Simulation summary

amorphous InGaZnO4 (cooled at 3 K/ps), O atom (neighbours In at 2.05 Å (which has 5 O), In at 2.06 Å (4 O), In at 2.17 Å (5 O); 3.0 Å from the defect) at an O vacancy (charge +2; the missing O was bonded to 2 In, 1 Ga and 1 Zn; nearest metals In at 2.4 Å, In at 2.5 Å, Zn at 2.5 Å, Ga at 2.9 Å and Ga at 3.4 Å) / HSE06 ΔSCF on r2SCAN geometries (remark: not checked against measurements; a learned potential made the glass; without the cell's charged background, about 0.2 eV higher per unit of positive charge) / ΔBE(O 1s) relative to the O mean in the defect-free film 0.16 eV
amorphous oxide of Ga and Zn in the atomic ratio 1:2, O atom (of a hydroxyl; neighbours Zn at 2.00 Å (which has 4 O), Zn at 2.06 Å (4 O), Zn at 2.08 Å (4 O); H at 0.970 Å; 0.97 Å from the defect) at interstitial H (charge -1; as a hydroxyl; nearest metals Zn at 2.4 Å, Ga at 2.5 Å, Zn at 2.5 Å, Zn at 2.5 Å and Ga at 3.0 Å) / r2SCAN ΔSCF (remark: a learned potential made the glass; metals trap two of the electrons, and in HSE06 such forms are almost never as stable as charge +1; without the cell's charged background, about 0.2 eV higher per unit of positive charge) / ΔBE(O 1s) relative to the O mean in the defect-free film 1.56 eV
orthorhombic disilicon dinitride oxide (space group Cmc2_1, #36), v_N-H_i complex, charge -2, atom: O with 2 Si at 1.59 to 1.78 Å, 2.4 Å from the defect / HSE06 ΔSCF on r2SCAN geometries (remark: such values missed their lab check) / ΔE_B(O 1s) relative to the perfect crystal -2.79 eV
clean Ir(111) surface, O atom (bonded to C) of intact adsorbed CoCp(CO)2, at a coverage of 0.98/nm² / RPBE ΔSCF on r2SCAN+rVV10 geometries (remark: not checked against measurements; partly dissociated, with a bond stretched by over 18%; at best metastable, as a reacted form is lower) / core-level O 1s binding-energy shift (relative to O bonded to C in gaseous CoCp(CO)2, after adding the adsorbate-free surface's work function) -2.32 eV
amorphous In-Ga-Zn oxide (In:Ga:Zn = 1:1:2), O atom (neighbours Ga at 1.80 Å (which has 4 O), Ga at 1.84 Å (4 O), Zn at 2.07 Å (4 O)), defect-free, quenched sample 2 / HSE06 ΔSCF on r2SCAN geometries (remark: not checked against measurements; a learned potential made the glass) / ΔBE(O 1s) relative to the O mean in the defect-free film 0.48 eV
SiO2 on Si0.75Ge0.25(110) strained to Si, O atom (bonded to 2 Si at 1.62 to 1.63 Å with an angle of 145°; 5.5 Å into the amorphous SiO2 from the interface) in a stack / PBEsol ΔSCF on HSE06 geometries (remark: atoms' shifts narrowly missed their lab check; one small model of the interface) / O 1s binding energy shift relative to the average inside the amorphous SiO2 0.14 eV / initial-state component of the oxygen 1s chemical shift from the mean peak position inside the amorphous SiO2 0.16 eV / electronic relaxation contribution to the O 1s BE shift from the average over interior oxygen atoms of the amorphous SiO2 -0.02 eV
beta-trisilicon tetranitride, O_N-v_N complex, charge 0, on the N site with 3 Si at 1.73 Å and the N site with 3 Si at 1.73 to 1.74 Å, atom: O with 2 Si at 1.65 Å, part of the defect / r2SCAN ΔSCF (remark: such values missed their lab check) / ΔE_B(O 1s) relative to O_N (q = +1) -1.90 eV / initial-state O 1s binding-energy shift with respect to the O_N defect with charge +1 -2.06 eV / final-state component of the O 1s CLS (vs. O_N with q = +1) 0.16 eV
(110)Si/SiO2 structure (model no. 2), O atom (bonded to 2 Si at 1.63 Å with an angle of 151°; 3.5 Å from the defect's centre; 0.1 Å into the amorphous SiO2 from the interface) at a Si dangling bond (backed by three Si, a centre of the Pb family) (charge +1; 1.5 Å into the Si from the interface) in a stack / HSE06 ΔSCF (remark: atoms' shifts narrowly missed their lab check; one small model of the interface) / O 1s BE shift vs. the same atom without the defect 0.45 eV
a-InGaZnO (In:Ga:Zn = 5:1:6), O atom (neighbours Zn at 1.94 Å (which has 4 O), Zn at 2.10 Å (5 O), In at 2.13 Å (4 O), In at 2.18 Å (5 O); 2.85 Å from the defect) at interstitial H (charge -1; as H on metal; nearest metals In at 1.9 Å, Zn at 1.9 Å, Zn at 3.0 Å, In at 3.1 Å and In at 3.3 Å) / r2SCAN ΔSCF (remark: not checked against measurements; a learned potential made the glass; usually not the lowest form at this charge; without the cell's charged background, about 0.2 eV higher per unit of positive charge) / ΔBE(O 1s) relative to the O mean in the defect-free film -0.36 eV
α-cristobalite SiO2(101) slab with single (Q3) silanols at a coverage of 4.9 nm⁻², O atom (in C7H12NOZr; bonded to H and Zr; accepting an H bond from O, donating an H bond to O) of the adsorbed product of the step O-Zr(C5H5)(NMe2)2* + H2O → O-Zr(C5H5)(NMe2)(OH)* + HNMe2 (earlier: ZrCp(NMe2)3 binds at O-H and loses NMe2 as HNMe2), at a coverage of 0.61/nm² / r2SCAN ΔSCF on r2SCAN+rVV10 geometries (remark: not checked against measurements; the product may have lower forms) / O 1s XPS peak shift in binding energy, referenced to O with 2 bonded H neighbours in H2O vapour -2.78 eV / O 1s CLS in the initial-state approximation, relative to O bonded to 2 H in an isolated H2O molecule 0.23 eV / O 1s BE shift due to final-state effects, referenced to O with 2 bonded H neighbors in H2O vapor -3.01 eV
a-InGaZnO (In:Ga:Zn = 1:1:4), O atom (of a hydroxyl; neighbours Ga at 1.91 Å (which has 4 O), Zn at 2.06 Å (3 O), Zn at 2.46 Å (5 O); H at 0.983 Å; 0.98 Å from the defect) at interstitial H (charge -1; as a hydroxyl; nearest metals Ga at 2.4 Å, Zn at 2.5 Å, Zn at 2.6 Å, Ga at 2.8 Å and Ga at 3.0 Å) / LAK ΔSCF on r2SCAN geometries (remark: a learned potential made the glass; it may ionize in a larger cell; metals trap two of the electrons, and in HSE06 such forms are almost never as stable as charge +1; without the cell's charged background, about 0.2 eV higher per unit of positive charge) / ΔBE(O 1s) relative to the O mean in the defect-free film 1.23 eV
amorphous oxide of Ga and Zn in the atomic ratio 1:1, O atom (of a hydroxyl; neighbours Zn at 1.97 Å (which has 4 O), Zn at 1.98 Å (4 O), Zn at 2.26 Å (4 O); H at 0.973 Å; 0.97 Å from the defect) at interstitial H (charge -1; as a hydroxyl; nearest metals Zn at 2.5 Å, Ga at 2.6 Å, Zn at 2.6 Å, Zn at 2.6 Å and Zn at 2.6 Å) / LAK ΔSCF on r2SCAN geometries (remark: a learned potential made the glass; it may ionize in a larger cell; metals trap two of the electrons, and in HSE06 such forms are almost never as stable as charge +1; includes a lasting rearrangement of the glass; without the cell's charged background, about 0.2 eV higher per unit of positive charge) / ΔBE(O 1s) relative to the O mean in the defect-free film 1.33 eV
p(2×2) asymmetric-dimer reconstruction of clean Si(100), O atom (bonded to C) of intact adsorbed COS, at a coverage of 0.85/nm² / r2SCAN ΔSCF on r2SCAN+rVV10 geometries (remark: not checked against measurements; partly dissociated, with a bond stretched by over 18%; less sure, as electrons probably drifted into a level that the hole pulls down) / O 1s BE shift (reference: O attached to C in COS vapor) -4.17 eV / final-state contribution to the O 1s core-level shift relative to O bonded to C in gas-phase COS -2.70 eV
Al2O3 on the As-terminated (001) face of In0.5Ga0.5As, O atom (bonded to 3 Al at 1.76 to 1.88 Å; 4.9 Å into the amorphous Al2O3 from the interface) in a stack / PBEsol ΔSCF on HSE06 geometries (remark: atoms' shifts narrowly missed their lab check; one small model of the interface; the alloy is an ordered stand-in) / O 1s binding energy shift relative to the average inside the amorphous Al2O3 -0.57 eV / initial-state component of the oxygen 1s chemical shift from the mean peak position inside the amorphous Al2O3 -0.54 eV / electronic relaxation contribution to the O 1s BE shift from the average over interior oxygen atoms of the amorphous Al2O3 -0.03 eV
film of HfO2 on SiO2-covered Si(001), O atom (bonded to 2 Si at 1.65 to 1.66 Å with an angle of 137°; 2.4 Å from the defect's centre; 0.1 Å into the Si from the Si/SiO2 interface at the channel's upper face) at a Si dangling bond (backed by two Si and one O) with added Br (charge 0; 0.2 Å into the Si from the Si/SiO2 interface at the channel's upper face) in a stack / HSE06 ΔSCF (remark: atoms' shifts narrowly missed their lab check; one small model of the interface) / O 1s BE shift vs. the same atom without the defect 0.18 eV
a-InGaZnO (In:Ga:Zn = 1:3:2), O atom (neighbours Ga at 1.83 Å (which has 4 O), Ga at 1.87 Å (4 O), Zn at 1.95 Å (3 O); 3.08 Å from the defect) at interstitial H (charge -1; as H on metal; nearest metals Zn at 1.7 Å, Zn at 1.7 Å, Ga at 2.8 Å, Ga at 3.0 Å and Ga at 3.4 Å) / LAK ΔSCF on r2SCAN geometries (remark: not checked against measurements; a learned potential made the glass; usually not the lowest form at this charge; without the cell's charged background, about 0.2 eV higher per unit of positive charge) / ΔBE(O 1s) relative to the O mean in the defect-free film 0.27 eV
all-amorphous Al2O3-on-InGaZn4O7 stack, O atom (bonded to 2 Al at 1.81 to 1.92 Å and 2 Zn at 1.99 to 2.08 Å; 3.0 Å from the defect's centre; 0.2 Å into the amorphous Al2O3 from the interface) at C on O's site with added H (charge -1; 1.6 Å into the amorphous InGaZn4O7 from the interface) in a stack / PBEsol ΔSCF on HSE06 geometries (remark: atoms' shifts narrowly missed their lab check; one small model of the interface; a lower structure may be missing) / O 1s BE shift vs. the same atom without the defect -0.23 eV / O 1s core-level shift in the initial-state approximation, with respect to the same atom in the absence of the defect -0.19 eV / final-state term of ΔE_B(O 1s) relative to the same atom in the defect-free model -0.04 eV
GaN(10-10), with one NH2 on each top Ga and one H on each top N, O atom (in ClMoO2; bonded to Mo) of the adsorbed product of the step N-H* + MoO2Cl2 → N-MoO2Cl* + HCl, coverage 1.01 per nm² / PBEsol ΔSCF on r2SCAN+rVV10 geometries (remark: not checked against measurements; the product may have lower forms; less sure, as electrons probably drifted into a level that the hole pulls down) / O 1s BE shift (reference: O attached to Mo in MoO2Cl2 vapor) -3.65 eV
amorphous In-Ga oxide (In:Ga = 1:1), O atom (neighbours Ga at 2.02 Å (which has 5 O), In at 2.17 Å (5 O), In at 2.19 Å (6 O), Ga at 2.27 Å (4 O); 2.37 Å from the defect) at an O vacancy (charge 0; the missing O was bonded to 3 In and 1 Ga; nearest metals Ga at 1.8 Å, In at 1.8 Å, In at 2.2 Å, In at 2.5 Å and Ga at 3.3 Å) / r2SCAN ΔSCF (remark: not checked against measurements; a learned potential made the glass) / ΔBE(O 1s) relative to the O mean in the defect-free film -0.03 eV
amorphous oxide of In and Ga in the atomic ratio 1:2, O atom (neighbours Ga at 1.80 Å (which has 4 O), Ga at 1.83 Å (4 O), In at 2.22 Å (4 O); 3.0 Å from the defect) at an O vacancy (charge 0; the missing O was bonded to 1 In and 3 Ga; nearest metals In at 1.8 Å, Ga at 1.9 Å, Ga at 2.3 Å, Ga at 2.3 Å and Ga at 3.2 Å) / HSE06 ΔSCF on r2SCAN geometries (remark: not checked against measurements; a learned potential made the glass) / ΔBE(O 1s) relative to the O mean in the defect-free film -0.03 eV
wurtzite AlN (space group P63mc), O on N's site next to interstitial H, charge 0, atom: O with 4 Al at 1.86 to 2.02 Å, part of the defect / PBEsol ΔSCF on r2SCAN geometries (remark: such values missed their lab check) / ΔE_B(O 1s) relative to O_N (q = +1) -1.00 eV
a-Al2O3/ZnO(11-20) heterostructure, O atom (bonded to 3 Zn at 1.88 to 1.91 Å; 0.8 Å into the ZnO from the interface) in a stack / PBEsol ΔSCF on HSE06 geometries (remark: atoms' shifts narrowly missed their lab check; one small model of the interface) / O 1s binding energy shift relative to the average inside the ZnO layer -0.65 eV / oxygen 1s binding energy shift excluding final-state effects, measured from the average line inside the ZnO -0.75 eV / screening contribution to the O 1s binding energy shift relative to the average in the ZnO interior 0.10 eV
HfO2 (orthorhombic, (100) orientation) on SiO2 (amorphous), O atom (bonded to 1 O at 1.42 Å and 2 Hf at 2.03 to 2.16 Å; bonded to the added O; 0.1 Å into the orthorhombic HfO2 from the interface) at interstitial O (charge 0; 1.3 Å into the amorphous SiO2 from the interface) in a stack / r2SCAN ΔSCF on HSE06 geometries (remark: atoms' shifts narrowly missed their lab check; one small model of the interface) / core-level O 1s binding-energy shift (relative to the mean line inside the orthorhombic HfO2 without the defect) 2.70 eV
amorphous Al2O3 on amorphous InGa3Zn2O8, O atom (bonded to 1 H at 0.99 Å, 1 Al at 1.83 Å and 1 Ga at 1.96 Å; bonded to the added H; at the interface) at an O vacancy with added 2 H (charge +4; 0.7 Å into the amorphous InGa3Zn2O8 from the interface) in a stack / PBEsol ΔSCF on HSE06 geometries (remark: atoms' shifts narrowly missed their lab check; one small model of the interface; includes a wider rearrangement of the stack; the passivant doesn't stay bonded at the defect) / O 1s core-electron binding energy shift (ΔCEBE), zeroed at the interior average of the amorphous InGa3Zn2O8 film without the defect 2.41 eV / O 1s initial-state shift with respect to the average binding energy in the interior of the amorphous InGa3Zn2O8 without the defect 1.33 eV / O 1s CLS, screening part (ref. mean line inside defect-free a-InGa3Zn2O8) 1.08 eV